Simulation summary

Ag3Cu3Pt in Cmcm (+1% biaxial strain in the (100) plane, other dimensions held) was studied in r2SCAN meta-GGA, where its density of states N(E) averaged over approximately EF ± 0.4 eV equals 0.290 states/eV per atom, its energy difference ΔE with respect to the unstrained lattice equals 2.505 meV atom⁻¹ and its direction-averaged in-plane stress σip (positive for tension) equals 2.912 GPa. C3GeSi3 in R3m (at 2.5 GPa) was studied in r2SCAN meta-GGA, where its density of states N(E) averaged over approximately EF ± 0.4 eV equals 0.165 states/eV per atom. Within r2SCAN-L, Au2BeGeSe4 in Ama2 is found to have a density of states N(E) averaged over approximately EF ± 0.4 eV of 0.398 states/eV per atom. Al10Cu2MoW3 in P4/mmm (-1% biaxial strain in the (001) plane) was studied in TM (remark: doubtful: the average over energy may be far from the value at the Fermi level itself, and can even change the other way), where its density of states N(E) averaged over approximately EF ± 0.4 eV equals 0.155 states/eV per atom. Fe4MnPd4Pt3 in Pmmm (+1.5% shear strain between [100] and [010]) was studied in DFT (PBEsol) (remark: not the ground state), where its density of states N(E) averaged over approximately EF ± 0.4 eV equals 0.921 states/eV per atom, its near-EF spin polarization equals -39.49 %, its highest spin moment of any atom equals 3.601 Bohr magnetons, its energy difference ΔE with respect to the unstrained lattice equals 1.277 meV atom⁻¹ and its shearing stress equals 1.946 GPa. Within DFT (PBEsol), CS2Sc4Se in Cccm is found to have a density of states N(E) averaged over approximately EF ± 0.4 eV of 0.349 states/eV per atom, a Voigt–Reuss–Hill shear modulus of 70.48 GPa, a Hill Young's modulus EH of 173.3 GPa, an ω_max(Γ) of the simulation cell of 531.3 cm^-1, a total energy with respect to the I4/mmm-ordered phase of 12.05 meV atom⁻¹ and an isotropic Poisson ratio (VRH) of 0.230. InIrSr in Pnma was studied in TM, where its density of states N(E) averaged over approximately EF ± 0.4 eV equals 0.477 states/eV per atom. Within optB88-vdW, GeSiTe2Y4 in Cmmm is found to have a density of states N(E) averaged over approximately EF ± 0.4 eV of 0.309 states/eV per atom.